First-principles data

| Compound | Case | Method | Remark | Result |
|---|---|---|---|---|
| Be-Ti codoped zincblende GaN with 4.17% and 4.17% of the cations replaced, respectively | fully relaxed Ga$_{44}$Be$_{2}$Ti$_{2}$N$_{48}$ supercell, one special quasi-random structure | LDA | not checked against measurements | energy referenced to the wurtzite polymorph 18.5 meV per formula unit |
| Y$_{2}$Si$_{2}$O$_{7}$ (amorphous) | one He atom | transition-state theory on rev-vdW-DF2 on r2SCAN+rVV10 geometries | not checked against measurements; a learned potential made the glass; uncertain by an order of magnitude or more; a real film may be far more permeable | decadic logarithm of the gas permeability coefficient in mol/(m s Pa), low-concentration limit, 25 °C, median of 5 model cells -36.6; decadic logarithm of the gas permeability coefficient in mol/(m s Pa), low-concentration limit, 200 °C, median of 5 model cells -28.1; decadic logarithm of the gas permeability coefficient in mol/(m s Pa), low-concentration limit, 400 °C, median of 5 model cells -23.8; decadic logarithm of the gas permeability coefficient in mol/(m s Pa), low-concentration limit, 900 °C, median of 5 model cells -19.3 |